DFT results

1. isolated system of one neutral iodine atom and one neutral tantalum atom, lowest-energy spin-unrestricted solution found: scalar-relativistic CCSD(T) (remark: less sure, as one determinant describes the pair poorly; unlike r2SCAN's) net number of unpaired electrons at 2 Å 2, net number of unpaired electrons at 2.4 Å 2
2. fivefold-coordinated site on the α-AlF3 (01-12) surface, reaction Al* + 3 F* + 2 C2H6(g) → Al vacancy + AlF(C2H5)2(g) + 2 HF(g) at a top Al atom (originally bonded to 5 F), cell area 1.92 nm²: r²SCAN+rVV10 (remark: this method missed its lab check on which materials etch) overall reaction energy, normalised to the number of atoms removed 9.70 eV
3. perovskite SrCeO3, stress-free, space group Pnma, pseudocubic axes a ≤ b ≤ c: r²SCAN+rVV10 (remark: this method missed its lab check) soft phonon frequency for polarization along a 76 cm-1, b-axis soft-mode frequency 185 cm-1, soft-mode frequency (E ∥ c) 185 cm-1, soft-mode fraction of the ionic dielectric constant along a 0.40, b-axis soft-mode contribution normalized to the b-axis ionic dielectric constant 0.13, c-axis soft-mode contribution normalized to the c-axis ionic dielectric constant 0.13
4. gas-phase dissociative electron attachment e⁻ + SeMe(vinyl) → SeMe⁻ + C2H3: PBE0-D3(BJ)//ωB97X-D3(BJ) (remark: not checked against measurements) reaction threshold energy from thermochemistry at 0 K 1.47 eV
5. bare Ir(111), Cl atom (in Cl2Si; bonded to Si) of reacted SiHCl3 (split into Cl2Si (on Ir), H (on Ir) and Cl (on Ir)), coverage 0.98 per nm²: r²SCAN on r²SCAN+rVV10 geometries (remark: other products may be lower) Q_Bader of Cl (ground state) -0.74 e, Bader charge on Cl in the core-hole state, including the charge of the hole -0.05 e, increase in the adsorbate's Bader electron population with the core hole (an overestimate of the charge transfer) 0.81
6. bond cleavage in gaseous WO(NH2)2⁻ yielding W(NH2)2⁻ and a neutral O atom: ωB97M-V//ωB97X-D3(BJ) (remark: not checked against measurements) E_diss at 0 K 7.70 eV
7. H(ads) on the (Al,Rh)-terminated (110) face of RhAl, H coverage 1.3 atoms/nm², lowest-energy site: RPBE on rescaled rev-vdW-DF2 geometries (remark: the same calculation in rev-vdW-DF2 missed its lab check on pure metals) ΔE_H = E(H*) − E(*) − ½ E(H2, gas) -0.31 eV
8. bare α-quartz SiO2(0001), closed by siloxane bridges, etch step (*O)4Si + HF(g) + HF(g) → (*O)3SiF + *OH + HF(g) (HF breaking the Si-O back bond, with a second HF as the proton's relay), 1.44 nm² cell: HSE06-D3(BJ)//r²SCAN+rVV10 with a ωB97M-V cluster correction (remark: not checked against measurements) combined adsorption energy E_ads of both molecules in the pre-reaction complex (negative if favourable) -0.63 eV, energy of the separated products relative to the separated reactants -1.02 eV, E(adsorbed products) − E(separated reactants) -0.70 eV
9. (1 1 1)-oriented TiSi2 surface (Fddd), outer planes as cut: Si/Si/Ti/Ti at depths of 0.0/0.9/1.3/2.2 Å, axes: 4.8 × 8.3 × 8.5 Å: rev-vdW-DF2 (remark: not checked against measurements) surface energy γ 1.79 J/m2
10. Si(100)-(2×1), with one Cl on each dimer atom, S atom (bonded to 2 Si of the surface) of adsorbed atomic S, coverage 0.85 per nm²: HSE06 ΔSCF on r²SCAN+rVV10 geometries (remark: its lab check passed, but had no case like this; a bond of the surface opens) S 2p3/2 core-electron binding energy (CEBE) from the adsorbate-free substrate's vacuum level on a scale anchored to one measured line 167.49 eV
11. Pca2_1 HfO2 (001) slab in vacuum (6 cation layers), bulk P ∥ c, 1 × [substitutional N_O on the +P face, H⁺(ads) on the −P face] per 26 Å² cell: r²SCAN+rVV10 (remark: not checked against measurements; sensitive to the arrangement of H) E_vac(P+ face) − E_vac(P− face) 0.54 eV
12. BF3 adsorbed on bare Ni(111), coverage 1.20 per nm², intact: r²SCAN+rVV10 (remark: this method missed its lab check) adsorption energy, negative when adsorption is favourable -0.31 eV